Q: What does PBE0@PBE give for tetragonal Hf$_2$SrBaO$_6$ [No. 123] (-0.8% biaxial strain in the (110) plane)?
A: The calculated smallest valence-to-conduction band gap at the same k-point is 6.385 eV.

When unstrained HgCu2GeS4 (high-temperature orthorhombic, Pmn21) is measured, the band gap is 1.6 eV.
Task: estimate the DFT-r2SCAN result for tetragonal HgCu$_2$GeS$_4$ [No. 121] (on the lattice of Cu2FeGeS4).
Answer: calculated smallest valence-to-conduction band gap at the same k-point 0.786 eV

Task: estimate the BLYP result for monoclinic Ge$_3$Si$_3$N$_8$ [No. 6] (+0.75% biaxial strain in the (100) plane).
Answer: calculated smallest valence-to-conduction band gap at the same k-point 3.439 eV

Q: What does HSE06@PBE give for Li2SbOF5 [P31] (-1.6% biaxial strain in the (0001) plane)?
A: The calculated smallest valence-to-conduction band gap at the same k-point is 4.472 eV.